Relaxed structures from a DFT study of these cases:
- an O vacancy with added 2 F near the interface of orthorhombic Hf0.5Zr0.5O2(100) on amorphous Al2O3
- an O vacancy near the interface of orthorhombic Hf0.5Zr0.5O2(100) on amorphous Al2O3

They can include metastable forms and reference structures, such as a clean host or a free molecule. Learned potentials proposed many of the starting structures, and made any amorphous part.

A periodic cell (Al54F2Hf25O180Zr25, charge -1, net moment 1 μB), relaxed in HSE06:
286
Lattice="11.3069 0 0 0.0483 11.343 0 0 0 24.4208" pbc="T T T"
O 7.107 3.97 0.034
O 6.194 1.605 0.081
O 3.614 8.185 0.107
O 7.527 8.68 0.102
O 4.475 10.796 0.088
O 1.375 3.395 0.164
O 4.695 4.502 0.22
O 8.621 6.106 0.168
O 10.073 10.068 0.396
O 8.983 2.188 0.5
O 11.126 6.458 0.513
O 1.798 10.992 0.52
Zr 6.412 11.117 0.926
Zr 4.141 6.395 1.049
Zr 1.912 1.642 1.123
Zr 8.864 4.248 1.147
Zr 11.105 8.31 1.231
Hf 1.074 5.07 1.415
Hf 9.873 0.619 1.547
Hf 5.536 3.053 1.455
Hf 7.552 7.215 1.498
Hf 3.248 9.742 1.452
O 3.775 1.843 1.792
O 8.152 10.969 1.952
O 10.646 4.061 2.073
O 1.543 8.62 2.066
O 5.929 6.184 2.222
O 9.448 7.931 2.416
O 0.421 1.151 2.481
O 7.307 3.422 2.543
O 2.799 5.652 2.509
O 5.092 10.226 2.452
O 6.054 1.232 2.69
O 3.863 8.014 2.722
O 1.625 3.413 2.781
O 8.366 5.677 2.792
O 10.556 10.301 2.872
O 0.382 6.439 3.078
O 7.103 8.558 3.09
O 2.658 10.96 3.108
O 9.405 1.788 3.199
O 4.886 3.963 3.2
Zr 4.358 0.642 3.719
Zr 8.795 9.664 3.7
Zr 11.155 2.898 3.773
Zr 2.122 7.441 3.777
Zr 6.59 5.142 3.858
Hf 7.566 1.855 4.059
Hf 3.081 4.093 4.105
Hf 9.888 6.383 4.066
Hf 5.334 8.666 4.082
Hf 0.814 10.907 4.094
O 3.21 2.033 4.624
O 0.972 8.875 4.645
O 7.745 11.132 4.619
O 10.04 4.36 4.657
O 5.461 6.635 4.683
O 0.169 1.294 5.109
O 2.426 5.836 5.089
O 9.232 8.119 5.082
O 4.71 10.405 5.112
O 6.958 3.545 5.156
O 5.825 1.307 5.353
O 1.34 3.553 5.404
O 8.116 5.846 5.37
O 3.569 8.138 5.372
O 10.408 10.38 5.436
O 8.869 2.048 5.798
O 4.374 4.318 5.816
O 11.148 6.595 5.792
O 6.65 8.875 5.783
O 2.116 11.106 5.822
Zr 1.983 1.794 6.412
Zr 8.769 4.097 6.396
Zr 4.241 6.379 6.396
Zr 11.027 8.643 6.395
Zr 6.536 10.917 6.387
Hf 10.004 0.635 6.706
Hf 5.504 2.879 6.732
Hf 0.972 5.156 6.705
Hf 7.784 7.445 6.709
Hf 3.264 9.707 6.748
O 6.103 6.293 7.226
O 3.804 1.749 7.322
O 10.598 4.005 7.29
O 1.539 8.608 7.303
O 8.351 10.828 7.284
O 2.726 5.708 7.641
O 0.475 1.129 7.704
O 7.272 3.442 7.713
O 9.552 7.968 7.764
O 5.066 10.2 7.786
O 6.204 1.155 7.99
O 1.633 3.401 8.046
O 8.48 5.692 7.974
O 3.912 7.966 7.988
O 10.671 10.217 8.027
O 9.433 1.817 8.435
O 0.393 6.301 8.441
O 7.193 8.55 8.441
O 4.925 4.016 8.463
O 2.701 10.799 8.506
Zr 11.135 2.871 9.031
Zr 6.66 5.188 8.979
Zr 2.143 7.36 8.99
Zr 4.467 0.534 9.081
Zr 8.89 9.724 9.069
Hf 0.849 10.782 9.304
Hf 7.641 1.883 9.373
Hf 3.148 3.921 9.373
Hf 9.91 6.409 9.364
Hf 5.395 8.623 9.393
O 5.412 6.565 9.795
O 3.221 1.925 9.998
O 10.133 4.401 10.003
O 0.962 8.783 9.953
O 7.88 11.233 9.95
O 2.511 5.686 10.164
O 0.218 1.183 10.252
O 7.113 3.637 10.261
O 8.096 5.919 10.524
O 9.321 8.139 10.45
O 3.508 8.027 10.634
O 4.596 10.314 10.598
O 10.354 10.418 10.639
O 5.785 1.424 10.675
O 1.311 3.457 10.7
O 6.77 8.913 10.989
O 8.933 2.069 11.131
O 4.396 4.186 11.208
O 11.135 6.626 11.201
O 2.035 10.879 11.271
Zr 1.843 1.547 11.527
Zr 6.516 10.896 11.537
Zr 8.611 4.172 11.63
Zr 4.165 6.233 11.552
Zr 11.065 8.752 11.697
Hf 0.768 5.01 11.861
Hf 7.904 7.425 11.962
Hf 9.961 0.606 12.146
Hf 3.286 9.47 12.084
Hf 5.274 2.667 12.286
O 5.976 6.744 12.303
O 10.413 4.135 12.646
O 2.397 5.84 12.64
O 8.422 10.703 12.689
O 3.319 1.982 12.822
O 0.33 1.649 12.899
O 7.086 3.331 12.923
O 1.5 8.468 12.898
F 5.187 9.744 13.045
O 8.338 5.726 13.071
O 11.141 10.401 13.091
O 5.904 0.838 13.189
O 3.91 7.609 13.274
O 9.724 8.178 13.258
O 1.299 3.888 13.808
O 7.33 8.232 13.807
O 9.385 1.981 13.916
Al 10.918 2.984 13.921
Al 2.198 7.017 13.95
Al 5.643 7.599 13.91
O 2.883 10.27 13.99
O 4.478 3.727 14.127
Al 8.514 9.564 14.094
Al 2.846 3.015 14.184
Al 1.115 10.057 14.252
Al 7.887 2.754 14.367
O 0.467 6.437 14.548
Al 7.822 5.833 14.749
O 5.992 6.013 14.805
Al 6.185 0.375 14.859
Al 10.426 7.662 14.92
Al 4.554 5.057 15.243
O 7.506 10.572 15.219
O 2.802 5.531 15.319
Al 4.016 9.76 15.274
O 8.12 4.193 15.385
Al 0.992 4.919 15.409
F 2.778 7.96 15.363
O 5.286 8.498 15.447
O 6.884 1.854 15.466
O 0.596 8.768 15.508
O 10.808 3.871 15.57
O 9.611 9.386 15.559
O 0.767 11.239 15.631
O 2.289 2.412 15.654
O 9.066 6.712 15.736
O 4.862 11.266 15.82
Al 1.624 1.134 16.54
Al 9.374 4.017 16.64
Al 11.056 10.053 16.558
O 3.038 9.912 16.718
Al 8.334 10.271 16.792
O 4.502 4.914 17.002
Al 6.145 8.186 16.996
Al 2.003 8.56 16.961
Al 7.319 1.962 17.163
O 9.063 2.355 17.217
O 1.151 5.229 17.241
O 6.688 6.484 17.393
O 7.835 8.666 17.382
Al 2.922 5.605 17.495
Al 4.228 11.019 17.543
O 9.86 10.992 17.476
O 7.354 0.269 17.708
Al 8.578 6.923 17.656
O 2.772 0.77 17.846
O 0.469 1.535 17.817
O 2.942 7.336 17.812
O 6.481 3.228 17.881
Al 6.017 4.877 17.909
O 0.656 9.255 17.94
O 5.255 9.396 17.894
O 8.962 5.097 17.974
Al 10.108 1.269 18.162
O 10.329 7.154 18.275
Al 0.204 5.847 18.62
O 5.059 0.304 18.964
Al 1.636 1.111 19.211
O 3.077 5.321 19.321
Al 11.321 8.344 19.347
Al 6.903 0.066 19.414
O 1.157 6.982 19.57
Al 4.959 9.191 19.589
O 5.871 4.948 19.665
O 7.963 6.809 19.737
O 10.118 2.084 19.77
O 1.644 2.84 19.824
O 10.807 4.705 19.764
Al 3.003 7.231 19.759
O 4.958 7.455 19.846
O 3.198 9.184 19.869
Al 9.006 5.135 19.956
O 0.526 11.239 20.047
O 8.69 0.131 20.134
O 9.81 8.903 20.171
O 6.751 1.618 20.325
O 4.431 2.84 20.329
O 8.095 3.686 20.322
Al 3.026 3.874 20.28
Al 6.287 6.469 20.347
O 6.364 10 20.325
Al 4.481 1.081 20.427
Al 0.018 3.171 20.413
O 2.796 0.529 20.486
Al 6.253 3.38 20.455
Al 8.537 1.938 20.648
Al 10.225 10.604 20.678
Al 2.041 10.251 20.753
O 0.802 8.965 20.998
Al 8.885 7.696 21.154
O 9.304 5.989 21.57
O 3.021 7.17 21.818
O 5.009 0.301 21.962
O 2.49 4.296 21.965
O 7.722 8.726 22.035
O 0.164 2.751 22.126
O 6.4 6.271 22.082
Al 6.324 10.288 22.081
O 6.197 3.537 22.272
O 8.692 2.066 22.416
Al 0.248 8.117 22.417
O 2.772 10.107 22.425
O 10.274 10.56 22.434
O 0.449 6.359 22.456
O 5.284 8.899 22.555
Al 2.109 5.908 22.657
Al 3.58 8.56 22.796
Al 1.748 2.972 22.911
O 9.843 7.983 22.906
Al 3.64 0.149 23.089
Al 6.578 7.795 23.117
Al 10.045 5.999 23.295
O 2.705 1.598 23.376
Al 7.246 2.516 23.372
Al 10.149 2.465 23.429
Al 6.042 4.996 23.404
Al 8.837 9.585 23.411
O 7.407 10.863 23.394
O 10.021 4.224 23.779
O 0.798 8.933 23.842
Al 0.231 10.673 23.827
O 11.123 1.091 24.23
O 5.916 6.695 24.336
O 2.415 5.84 24.381

A periodic cell (Al54F2Hf25O180Zr25, charge -1, net moment 1 μB), relaxed in HSE06:
286
Lattice="11.3069 0 0 0.0483 11.343 0 0 0 24.4208" pbc="T T T"
O 7.117 3.969 0.021
O 6.205 1.611 0.079
O 3.618 8.174 0.117
O 7.543 8.672 0.1
O 4.487 10.777 0.089
O 1.393 3.391 0.177
O 4.704 4.501 0.213
O 8.635 6.109 0.181
O 10.079 10.068 0.391
O 8.996 2.199 0.509
O 11.142 6.465 0.509
O 1.823 10.995 0.49
Zr 6.414 11.132 0.939
Zr 4.15 6.39 1.045
Zr 1.918 1.635 1.133
Zr 8.863 4.256 1.149
Zr 11.106 8.312 1.229
Hf 1.082 5.076 1.414
Hf 9.873 0.629 1.549
Hf 5.543 3.062 1.452
Hf 7.556 7.226 1.503
Hf 3.256 9.744 1.458
O 3.785 1.855 1.787
O 8.155 10.976 1.946
O 10.647 4.086 2.073
O 1.539 8.645 2.066
O 5.918 6.216 2.232
O 9.449 7.945 2.417
O 0.417 1.171 2.481
O 7.302 3.446 2.547
O 2.796 5.679 2.517
O 5.092 10.246 2.454
O 6.057 1.251 2.692
O 3.856 8.039 2.734
O 1.623 3.44 2.79
O 8.357 5.695 2.801
O 10.549 10.323 2.872
O 0.38 6.465 3.078
O 7.102 8.578 3.089
O 2.648 11.004 3.079
O 9.398 1.81 3.199
O 4.878 3.986 3.195
Zr 4.346 0.68 3.712
Zr 8.789 9.691 3.704
Zr 11.141 2.937 3.775
Zr 2.111 7.473 3.783
Zr 6.58 5.171 3.862
Hf 7.563 1.886 4.067
Hf 3.075 4.133 4.11
Hf 9.883 6.414 4.069
Hf 5.333 8.696 4.08
Hf 0.804 10.944 4.089
O 3.195 2.075 4.61
O 0.969 8.913 4.641
O 7.739 11.167 4.608
O 10.017 4.39 4.652
O 5.463 6.666 4.702
O 0.154 1.333 5.104
O 2.42 5.88 5.118
O 9.224 8.151 5.081
O 4.698 10.441 5.084
O 6.945 3.585 5.169
O 5.819 1.352 5.363
O 1.325 3.601 5.403
O 8.099 5.885 5.38
O 3.572 8.174 5.374
O 10.397 10.418 5.432
O 8.851 2.094 5.8
O 4.369 4.367 5.819
O 11.141 6.633 5.791
O 6.642 8.917 5.783
O 2.11 11.155 5.793
Zr 1.96 1.842 6.392
Zr 8.745 4.144 6.406
Zr 4.237 6.428 6.407
Zr 11.022 8.684 6.399
Zr 6.508 10.957 6.382
Hf 9.973 0.672 6.701
Hf 5.505 2.938 6.739
Hf 0.972 5.209 6.722
Hf 7.772 7.483 6.716
Hf 3.26 9.759 6.731
O 3.786 1.81 7.274
O 10.577 4.071 7.277
O 6.08 6.352 7.266
O 1.54 8.652 7.287
O 8.316 10.892 7.283
O 0.448 1.185 7.693
O 7.267 3.488 7.745
O 2.744 5.73 7.701
O 5.044 10.287 7.733
O 9.537 8.018 7.752
O 6.142 1.231 8.032
O 1.609 3.468 8.037
O 8.452 5.745 7.983
O 3.906 8.024 7.997
O 10.642 10.277 8.015
O 9.4 1.848 8.45
O 0.39 6.365 8.445
O 2.678 10.913 8.446
O 4.916 4.07 8.474
O 7.185 8.593 8.457
Zr 4.391 0.663 9.031
Zr 11.1 2.949 9.02
Zr 6.641 5.226 9.022
Zr 2.141 7.45 9.025
Zr 8.861 9.786 9.074
Hf 3.112 4.098 9.342
Hf 0.813 10.935 9.266
Hf 7.618 1.903 9.426
Hf 9.887 6.472 9.354
Hf 5.401 8.62 9.409
O 3.21 2.071 9.91
O 5.41 6.598 9.869
O 0.99 8.918 9.916
O 7.709 11.217 9.929
O 10.101 4.444 9.992
O 0.196 1.321 10.245
O 2.487 5.808 10.237
O 7.035 3.653 10.332
O 9.29 8.202 10.41
O 4.71 10.384 10.364
O 8.094 5.943 10.538
O 3.536 8.099 10.637
O 10.346 10.504 10.615
O 5.724 1.428 10.74
O 1.313 3.59 10.683
O 6.709 8.954 11.084
O 2.064 11.134 11.085
O 8.876 2.056 11.152
O 4.342 4.32 11.244
O 11.112 6.696 11.159
Zr 1.849 1.746 11.506
Zr 8.625 4.221 11.656
Zr 4.135 6.313 11.713
Zr 11.094 8.832 11.657
Zr 6.525 10.968 11.711
Hf 0.745 5.119 11.879
Hf 3.275 9.751 11.855
Hf 7.874 7.465 11.975
Hf 9.979 0.619 12.199
Hf 5.341 2.829 12.257
O 6.029 6.615 12.388
O 10.449 4.113 12.635
O 2.226 6.116 12.673
O 1.631 8.707 12.656
O 8.49 10.661 12.724
O 3.415 2.008 12.755
F 4.67 8.589 12.845
O 0.371 1.635 12.909
O 7.101 3.604 12.967
O 8.514 5.781 13.097
O 9.713 8.126 13.135
O 11.194 10.376 13.122
O 6.429 1.222 13.277
O 9.383 1.931 13.838
O 1.346 3.865 13.84
O 7.375 8.262 13.827
F 5.729 10.36 13.821
Al 10.929 2.949 13.909
O 3.088 10.382 13.866
O 4.056 6.663 14.015
Al 5.731 7.463 14.027
O 4.438 3.788 14.128
Al 8.681 9.498 14.104
Al 1.363 9.872 14.137
Al 7.777 2.564 14.247
Al 2.888 2.94 14.197
Al 2.198 6.85 14.289
O 0.314 6.304 14.581
Al 7.871 5.561 14.719
Al 10.188 7.323 14.727
Al 6.417 0.296 14.864
O 6.2 5.928 14.944
Al 4.52 5.255 15.106
Al 4.307 9.944 15.124
O 1.777 8.341 15.216
O 7.869 10.566 15.311
O 8.199 3.969 15.357
O 10.084 9.007 15.409
O 2.306 2.126 15.547
Al 0.894 4.816 15.496
O 2.592 5.496 15.518
O 5.309 8.458 15.492
O 6.997 1.772 15.585
O 10.812 3.704 15.597
O 0.891 10.895 15.623
O 8.982 6.527 15.75
O 5.051 0.005 15.939
Al 1.679 0.893 16.505
O 3.278 9.899 16.587
Al 11.056 9.941 16.561
Al 9.378 3.869 16.671
O 4.489 4.939 16.902
Al 2.245 8.588 16.938
Al 6.169 8.115 17.017
Al 8.252 10.277 16.993
Al 7.326 1.947 17.253
O 1.076 5.094 17.33
O 7.903 8.592 17.321
O 9.079 2.257 17.365
Al 2.88 5.54 17.444
O 6.682 6.454 17.517
O 9.867 10.853 17.464
Al 4.355 10.998 17.547
Al 8.583 6.82 17.65
O 0.476 1.344 17.748
O 3.051 7.284 17.744
O 7.333 0.245 17.814
O 0.732 9.092 17.77
O 2.804 0.643 17.86
Al 5.941 4.846 17.895
O 5.383 9.38 17.945
O 6.45 3.195 17.976
O 9.017 5.015 17.981
Al 10.131 1.136 18.251
O 10.319 7.108 18.304
Al 0.184 5.803 18.654
O 5.065 0.256 19.052
Al 1.642 1.06 19.174
O 3.099 5.286 19.285
Al 0.045 8.301 19.297
Al 6.901 0.06 19.507
O 1.208 6.962 19.514
Al 4.997 9.184 19.618
O 5.839 4.922 19.673
Al 3.053 7.187 19.715
O 10.203 2.054 19.811
O 1.66 2.805 19.772
O 10.826 4.701 19.849
O 7.992 6.766 19.755
O 3.212 9.167 19.807
O 4.972 7.447 19.873
Al 9.027 5.112 19.985
O 0.526 11.146 19.958
O 8.77 0.13 20.067
O 9.839 8.871 20.15
O 4.436 2.799 20.327
O 8.118 3.663 20.321
Al 3.041 3.846 20.251
Al 6.303 6.436 20.33
O 6.807 1.594 20.392
Al 0.07 3.163 20.439
Al 6.269 3.35 20.422
O 6.401 9.978 20.389
O 2.751 0.509 20.512
Al 4.429 1.052 20.467
Al 8.595 1.94 20.655
Al 2.06 10.202 20.734
Al 10.257 10.554 20.672
O 0.822 8.923 20.975
Al 8.908 7.67 21.155
O 9.307 5.971 21.604
O 3.042 7.15 21.812
O 2.499 4.277 21.94
O 4.985 0.284 21.986
O 7.755 8.697 22.046
O 0.201 2.74 22.148
O 6.409 6.256 22.074
Al 6.302 10.288 22.131
O 6.207 3.528 22.255
O 8.723 2.06 22.425
Al 0.274 8.104 22.417
O 2.791 10.066 22.407
O 10.298 10.552 22.422
O 0.469 6.346 22.451
Al 2.126 5.89 22.643
O 5.298 8.876 22.574
Al 3.597 8.526 22.803
Al 1.777 2.972 22.927
O 9.873 7.976 22.91
Al 3.613 0.119 23.113
Al 6.602 7.77 23.11
Al 10.063 5.997 23.305
O 2.722 1.594 23.385
Al 7.253 2.515 23.354
Al 10.17 2.469 23.442
Al 6.049 4.986 23.386
Al 8.845 9.567 23.412
O 7.418 10.858 23.401
O 10.043 4.225 23.792
O 0.813 8.934 23.839
Al 0.236 10.67 23.826
O 11.13 1.085 24.239
O 5.93 6.682 24.334
O 2.427 5.824 24.371

A periodic cell (Al54F2Hf25O180Zr25, charge -2), relaxed in HSE06:
286
Lattice="11.3069 0 0 0.0483 11.343 0 0 0 24.4208" pbc="T T T"
O 7.103 3.976 0.034
O 6.188 1.611 0.079
O 3.609 8.188 0.106
O 7.532 8.67 0.092
O 4.471 10.796 0.083
O 1.371 3.398 0.156
O 4.69 4.504 0.215
O 8.618 6.107 0.164
O 10.067 10.068 0.393
O 8.969 2.19 0.491
O 11.123 6.46 0.506
O 1.795 10.998 0.509
Zr 6.401 11.128 0.938
Zr 1.906 1.647 1.123
Zr 4.137 6.399 1.052
Zr 8.859 4.252 1.151
Zr 11.099 8.309 1.237
Hf 1.071 5.072 1.415
Hf 9.863 0.621 1.548
Hf 5.531 3.058 1.456
Hf 7.552 7.218 1.502
Hf 3.243 9.747 1.452
O 3.77 1.848 1.778
O 8.144 10.971 1.954
O 10.643 4.062 2.064
O 1.535 8.632 2.067
O 5.93 6.181 2.213
O 9.442 7.935 2.414
O 5.085 10.232 2.443
O 0.412 1.153 2.47
O 7.303 3.425 2.541
O 2.793 5.656 2.503
O 6.047 1.235 2.689
O 3.856 8.02 2.719
O 1.62 3.414 2.773
O 8.365 5.679 2.786
O 10.546 10.306 2.868
O 0.377 6.449 3.065
O 7.097 8.564 3.084
O 2.645 10.97 3.099
O 9.394 1.792 3.192
O 4.878 3.967 3.194
Zr 4.349 0.648 3.725
Zr 8.794 9.668 3.713
Zr 11.154 2.892 3.778
Zr 2.111 7.458 3.787
Zr 6.59 5.139 3.859
Hf 7.562 1.853 4.072
Hf 3.073 4.097 4.106
Hf 9.893 6.376 4.072
Hf 5.332 8.671 4.086
Hf 0.802 10.91 4.098
O 3.199 2.036 4.616
O 10.045 4.352 4.65
O 7.733 11.131 4.633
O 5.464 6.643 4.67
O 0.961 8.888 4.656
O 0.154 1.291 5.098
O 2.415 5.843 5.075
O 9.221 8.11 5.075
O 4.697 10.409 5.09
O 6.947 3.542 5.151
O 5.808 1.312 5.353
O 1.337 3.556 5.4
O 8.124 5.819 5.352
O 3.56 8.141 5.361
O 10.357 10.381 5.425
O 8.851 2.03 5.8
O 4.355 4.317 5.807
O 11.139 6.601 5.789
O 6.647 8.881 5.783
O 2.102 11.121 5.813
Zr 1.973 1.804 6.422
Zr 8.771 4.078 6.412
Zr 4.238 6.383 6.394
Zr 10.977 8.667 6.437
Zr 6.511 10.926 6.395
Hf 9.981 0.607 6.75
Hf 5.498 2.894 6.739
Hf 0.965 5.168 6.703
Hf 7.782 7.409 6.681
Hf 3.22 9.71 6.74
O 6.099 6.218 7.177
O 3.8 1.75 7.329
O 10.607 4.011 7.283
O 1.515 8.63 7.313
O 8.277 10.848 7.381
O 2.722 5.723 7.619
O 0.455 1.142 7.673
O 7.266 3.452 7.705
O 5.006 10.206 7.731
O 9.51 7.968 7.76
O 6.206 1.19 7.988
O 8.493 5.679 7.964
O 3.92 7.974 7.975
O 10.624 10.222 8.005
O 1.64 3.402 8.051
O 9.423 1.864 8.419
O 0.402 6.322 8.423
O 7.131 8.366 8.409
O 4.922 4.016 8.467
O 2.699 10.801 8.52
Zr 11.129 2.879 9.043
Zr 6.657 5.223 8.972
Zr 2.166 7.353 8.986
Zr 4.509 0.51 9.077
Zr 8.549 9.694 9.183
Hf 0.8 10.724 9.267
Hf 7.652 1.921 9.396
Hf 3.157 3.887 9.389
Hf 9.922 6.446 9.352
Hf 5.393 8.716 9.38
O 5.415 6.574 9.794
O 3.274 1.905 10.027
O 10.187 4.454 9.999
O 0.996 8.757 9.952
O 0.243 1.163 10.191
O 7.132 3.664 10.244
O 2.535 5.675 10.154
O 8.165 0.093 10.294
O 8.116 5.945 10.521
O 9.367 8.138 10.467
O 5.835 1.413 10.644
O 3.523 8.041 10.631
O 1.329 3.435 10.693
O 4.601 10.341 10.664
O 10.446 10.384 10.666
O 6.971 8.957 10.923
O 9.058 2.231 11.12
O 4.419 4.189 11.217
O 11.171 6.636 11.196
O 2.035 10.845 11.306
Zr 1.821 1.503 11.518
Zr 4.194 6.248 11.534
Zr 6.568 10.894 11.484
Zr 8.639 4.2 11.624
Zr 11.104 8.752 11.702
Hf 0.785 5.008 11.835
Hf 9.895 0.558 12.03
Hf 7.971 7.426 11.981
Hf 3.305 9.465 12.098
Hf 5.252 2.647 12.278
O 6.001 6.851 12.264
O 2.407 5.836 12.633
O 10.431 4.2 12.657
O 8.416 10.682 12.74
O 0.279 1.655 12.829
O 3.298 1.971 12.82
O 7.057 3.33 12.899
O 1.514 8.475 12.933
F 5.272 9.648 13.02
O 8.332 5.722 13.085
O 11.129 10.414 13.109
O 5.887 0.802 13.164
O 3.913 7.593 13.279
O 9.754 8.168 13.276
O 1.297 3.872 13.809
O 9.354 2.027 13.913
Al 10.892 2.981 13.88
Al 2.211 7.009 13.949
Al 5.655 7.645 13.888
O 7.381 8.188 13.866
O 2.912 10.272 14.001
O 4.477 3.715 14.121
Al 8.536 9.553 14.125
Al 2.841 3.008 14.177
Al 1.124 10.06 14.237
Al 7.862 2.79 14.354
O 0.486 6.439 14.568
Al 6.194 0.364 14.841
Al 7.807 5.879 14.753
O 5.974 6.031 14.771
Al 10.45 7.656 14.929
Al 4.558 5.059 15.222
O 7.509 10.564 15.241
O 2.805 5.524 15.326
Al 4.019 9.757 15.295
O 6.874 1.854 15.449
O 8.078 4.223 15.393
Al 0.987 4.902 15.398
F 2.795 7.96 15.368
O 5.298 8.511 15.448
O 0.614 8.774 15.52
O 10.794 3.877 15.556
O 9.626 9.383 15.588
O 0.787 11.242 15.635
O 2.309 2.422 15.666
O 9.086 6.709 15.752
O 4.873 11.267 15.823
Al 1.634 1.143 16.538
Al 9.361 4.034 16.616
Al 11.07 10.061 16.561
O 3.047 9.909 16.738
Al 8.347 10.274 16.805
O 4.518 4.918 16.986
Al 6.16 8.194 16.99
Al 2.002 8.558 16.954
Al 7.318 1.962 17.144
O 9.061 2.368 17.2
O 1.154 5.215 17.238
O 6.699 6.486 17.374
O 7.846 8.669 17.398
Al 2.928 5.599 17.467
Al 4.237 11.025 17.543
O 9.874 11.005 17.481
O 7.368 0.276 17.715
Al 8.589 6.923 17.652
O 2.778 0.774 17.847
O 0.479 1.546 17.815
O 2.938 7.329 17.806
O 6.48 3.219 17.881
Al 6.031 4.874 17.894
O 0.661 9.254 17.948
O 5.268 9.399 17.897
O 8.956 5.095 17.975
Al 10.114 1.292 18.137
O 10.338 7.144 18.283
Al 0.216 5.838 18.617
O 5.066 0.314 18.961
Al 1.64 1.107 19.209
O 3.083 5.314 19.305
Al 11.326 8.336 19.349
Al 6.904 0.069 19.416
O 1.163 6.973 19.573
Al 4.961 9.184 19.588
O 5.882 4.947 19.652
O 7.964 6.811 19.733
Al 3.006 7.222 19.747
O 10.114 2.075 19.76
O 1.645 2.834 19.828
O 10.81 4.697 19.759
O 4.96 7.449 19.839
Al 9.009 5.133 19.948
O 3.201 9.178 19.866
O 0.531 11.239 20.051
O 8.679 0.123 20.154
O 9.815 8.902 20.168
O 6.747 1.619 20.329
O 4.432 2.843 20.33
O 8.1 3.683 20.32
Al 3.025 3.874 20.274
Al 6.292 6.466 20.342
O 6.357 10.004 20.326
Al 4.487 1.083 20.427
Al 0.015 3.162 20.407
O 2.804 0.524 20.481
Al 6.256 3.382 20.452
Al 8.535 1.934 20.647
Al 10.225 10.604 20.675
Al 2.045 10.246 20.75
O 0.806 8.96 20.997
Al 8.887 7.696 21.15
O 9.307 5.988 21.563
O 3.027 7.167 21.816
O 5.007 0.302 21.963
O 2.486 4.298 21.958
O 7.722 8.726 22.028
O 0.159 2.749 22.121
O 6.403 6.27 22.077
Al 6.322 10.29 22.083
O 6.201 3.54 22.27
O 8.692 2.067 22.412
Al 0.247 8.119 22.419
O 2.774 10.103 22.42
O 10.277 10.558 22.431
O 0.449 6.361 22.452
O 5.285 8.898 22.553
Al 2.108 5.909 22.655
Al 3.582 8.557 22.795
Al 1.743 2.974 22.905
O 9.841 7.982 22.898
Al 3.635 0.149 23.088
Al 6.58 7.793 23.113
Al 10.043 5.999 23.294
O 2.701 1.6 23.364
Al 7.251 2.52 23.379
Al 10.144 2.467 23.428
Al 6.037 4.999 23.405
Al 8.834 9.585 23.411
O 7.405 10.861 23.396
O 10.017 4.225 23.775
O 0.794 8.934 23.843
Al 0.227 10.674 23.829
O 11.114 1.093 24.228
O 5.907 6.696 24.327
O 2.413 5.842 24.378
